DFT results

According to r2SCAN, orthorhombic GdCoSi2 [Cmcm] has a 5d-projected electron count per Gd site in the occupied bands of 2.3, a centre of gravity of the occupied Gd 5d states with respect to the Fermi energy of -2.88 eV, a 4f-projected electron count per Gd site in the occupied bands of 7.0, a centre of gravity of the occupied Gd 4f states with respect to the Fermi energy of -4.88 eV, a 3d-projected electron count per Co site in the occupied bands of 8.1 and a centre of gravity of the occupied Co 3d states with respect to the Fermi energy of -1.70 eV.

At the r2SCAN level, orthorhombic LuOsB2 [Pnma] shows a 2p-projected electron count per B site in the occupied bands of 2.5 and a centre of gravity of the occupied B 2p states with respect to the Fermi energy of -4.62 eV.

According to r²SCAN+U, Co2O3 [Pbca] has a 3d-projected electron count per Co site in the occupied bands of 7.2, an occupied Co 3d band centre relative to the VBM of -1.98 eV, a 2p-projected electron count per O site in the occupied bands of 5.0 and an occupied O 2p band centre relative to the VBM of -3.66 eV.

At the r2SCAN level, rhombohedral Ca2Co17 [R-3m] shows a 3d-projected electron count per Co site in the occupied bands of 7.8 and a centre of gravity of the occupied Co 3d states with respect to the Fermi energy of -2.96 eV.

At the r2SCAN level, anti-ThCr2Si2-type Dy2BiO2 shows a 2p-projected electron count per O site in the occupied bands of 4.8 and a centre of gravity of the occupied O 2p states with respect to the Fermi energy of -4.91 eV.

According to r2SCAN, Hf3CoB7 [Cmcm] has a 5d-projected electron count per Hf site in the occupied bands of 3.0, a centre of gravity of the occupied Hf 5d states with respect to the Fermi energy of -3.88 eV, a 3d-projected electron count per Co site in the occupied bands of 7.8, a centre of gravity of the occupied Co 3d states with respect to the Fermi energy of -2.72 eV, a 2p-projected electron count per B site in the occupied bands of 2.5 and a centre of gravity of the occupied B 2p states with respect to the Fermi energy of -5.32 eV.

According to r2SCAN, trigonal Cs3BiPa2O9 [P-3m1] has a 5p-projected electron count per Cs site in the occupied bands of 5.9, an occupied Cs 5p band centre relative to the VBM of -5.85 eV, a 6s-projected electron count per Bi site in the occupied bands of 1.2, an occupied Bi 6s band centre relative to the VBM of -8.55 eV, a 6p-projected electron count per Bi site in the occupied bands of 1.2 and an occupied Bi 6p band centre relative to the VBM of -3.68 eV.

At the r²SCAN+rVV10 level, tetragonal Ga2BiSb [I-42d] shows a 4s-projected electron count per Ga site in the occupied bands of 1.2, a centre of gravity of the occupied Ga 4s states with respect to the Fermi energy of -6.90 eV, a 4p-projected electron count per Ga site in the occupied bands of 2.0, a 6s-projected electron count per Bi site in the occupied bands of 1.6, a centre of gravity of the occupied Bi 6s states with respect to the Fermi energy of -11.34 eV and a 6p-projected electron count per Bi site in the occupied bands of 3.2.

At the r²SCAN+rVV10 level, C14H11NO2S [P-1] shows a 2p-projected electron count per C site in the occupied bands of 2.9, an occupied C 2p band centre relative to the VBM of -4.43 eV, a 1s-projected electron count per H site in the occupied bands of 0.7, an occupied H 1s band centre relative to the VBM of -5.50 eV, a 2p-projected electron count per O site in the occupied bands of 4.8 and an occupied O 2p band centre relative to the VBM of -3.55 eV.

According to r²SCAN+rVV10, orthorhombic Ba2ZnSbSe5 [Cmc2_1] has a 5p-projected electron count per Sb site in the occupied bands of 2.5, a 4p-projected electron count per Se site in the occupied bands of 5.0 and a centre of gravity of the occupied Se 4p states with respect to the Fermi energy of -1.95 eV.

At the r²SCAN+rVV10 level, orthorhombic TcOCl2 [Immm] shows a 4d-projected electron count per Tc site in the occupied bands of 5.1, a centre of gravity of the occupied Tc 4d states with respect to the Fermi energy of -3.55 eV, a 2p-projected electron count per O site in the occupied bands of 4.7, a centre of gravity of the occupied O 2p states with respect to the Fermi energy of -5.26 eV, a 3p-projected electron count per Cl site in the occupied bands of 5.3 and a centre of gravity of the occupied Cl 3p states with respect to the Fermi energy of -4.17 eV.

At the r2SCAN level, orthorhombic Nb3V2B6 [Cmmm] shows a 4d-projected electron count per Nb site in the occupied bands of 4.1, a centre of gravity of the occupied Nb 4d states with respect to the Fermi energy of -3.72 eV, a 3d-projected electron count per V site in the occupied bands of 3.8, a centre of gravity of the occupied V 3d states with respect to the Fermi energy of -2.36 eV, a 2p-projected electron count per B site in the occupied bands of 2.5 and a centre of gravity of the occupied B 2p states with respect to the Fermi energy of -5.00 eV.

At the r2SCAN level, monoclinic CuZn [C2/m] shows a 3d-projected electron count per Cu site in the occupied bands of 9.8, a centre of gravity of the occupied Cu 3d states with respect to the Fermi energy of -3.34 eV, a 3d-projected electron count per Zn site in the occupied bands of 10 and a centre of gravity of the occupied Zn 3d states with respect to the Fermi energy of -7.80 eV.

According to r2SCAN, Pd2MnAl [P4/mmm] has a 4d-projected electron count per Pd site in the occupied bands of 9.4, a centre of gravity of the occupied Pd 4d states with respect to the Fermi energy of -3.93 eV, a 3d-projected electron count per Mn site in the occupied bands of 5.4, a centre of gravity of the occupied Mn 3d states with respect to the Fermi energy of -3.64 eV, a 3p-projected electron count per Al site in the occupied bands of 2.3 and a centre of gravity of the occupied Al 3p states with respect to the Fermi energy of -4.26 eV.

At the r2SCAN level, Mg5Zn3 [P63/mcm] shows a 3d-projected electron count per Zn site in the occupied bands of 10 and a centre of gravity of the occupied Zn 3d states with respect to the Fermi energy of -7.67 eV.

At the r2SCAN level, tetragonal La12AgIn3 [P4/mmm] shows a 5s-projected electron count per In site in the occupied bands of 1.2, a centre of gravity of the occupied In 5s states with respect to the Fermi energy of -5.15 eV, a 5p-projected electron count per In site in the occupied bands of 2.1 and a centre of gravity of the occupied In 5p states with respect to the Fermi energy of -1.18 eV.